1. decomposition of surface-bound CH3NCCH2 to surface-bound CH3NCCH and hydrogen adatom on Ru(10-11): optB88-vdW//rev-vdW-DF2 (remark: the same calculation in rev-vdW-DF2 missed its lab check) activation energy (Ea) relative to the adsorbed reactant state 0.56 eV, ETS relative to the gas-phase reactant -2.84 eV
2. reaction Zn(Me-amd)* → Zn* + Me-amd* on Rh(111), Me-amd: N,N'-dimethylacetamidinate: rev-vdW-DF2 (remark: this method missed its lab check) activation energy (Ea) relative to the adsorbed reactant state 0.01 eV
3. the reaction Mo(CO)2* → Mo(CO)* + CO* on Mo(321) precovered with 10.8 N per nm², 1.11 nm² cell: optB88-vdW//rev-vdW-DF2 (remark: the same calculation in rev-vdW-DF2 missed its lab check on clean surfaces' barriers; the surface itself rearranges; the layer rearranges into a higher form than its reference, and a lower one may exist; the layer has a lower arrangement that the search missed; the search may have missed a lower arrangement of the layer; only an estimate, as no saddle converged) activation energy (Ea) relative to the adsorbed reactant state 0.73 eV